First-principles data

With PBEsol, we obtain for a single adsorbed W atom on W(110) surface-alloyed with Mn to 25% of the top layer (remark: the same calculation in r2SCAN+rVV10 missed its lab check on metal adatoms; the added element's arrangement is assumed) an energy of adsorption from the free atom (negative for stable adsorption) of -8.058 eV.
Calculations on F/Ag(111) (single adatom) with RPBE (remark: not checked against measurements) yield an energy of adsorption from the free atom (negative for stable adsorption) of -3.369 eV.
Calculations on Pt/Co(0001) (single adatom) with RPBE (remark: the same calculation in r2SCAN+rVV10 missed its lab check on metal adatoms) yield an energy of adsorption from the free atom (negative for stable adsorption) of -4.396 eV.
With RPBE, we obtain for an isolated Cu adatom on a monolayer of Zn grown pseudomorphically on Cu(100) (remark: the same calculation in r2SCAN+rVV10 missed its lab check on metal adatoms; the added element's arrangement is assumed) an energy of adsorption from the free atom (negative for stable adsorption) of -2.711 eV.
With HSE06+D3(BJ)//r2SCAN+rVV10, we obtain for a single Ta adatom on bare AlN(10-10) (remark: the same calculation in r2SCAN+rVV10 missed its lab check on metal adatoms) an energy of adsorption from the free atom (negative for stable adsorption) of -4.633 eV.
Calculations on a single Nb adatom supported on a MoS2 monolayer sheet with HSE06+D3(BJ)//r2SCAN+rVV10 (remark: the same calculation in r2SCAN+rVV10 missed its lab check on metal adatoms) yield an energy of adsorption from the free atom (negative for stable adsorption) of -2.857 eV.
With PBEsol, we obtain for an Pd adatom on Pd(111) (remark: the same calculation in r2SCAN+rVV10 missed its lab check on metal adatoms) an energy of adsorption from the free atom (negative for stable adsorption) of -3.278 eV.
With PBEsol, we obtain for a single Ru adatom on bare InAs(110) (remark: the same calculation in r2SCAN+rVV10 missed its lab check on metal adatoms; the adatom is metastable, as it's lower once it enters or rearranges the surface; functionals disagree on its spin) an energy of adsorption from the free atom (negative for stable adsorption) of -4.008 eV.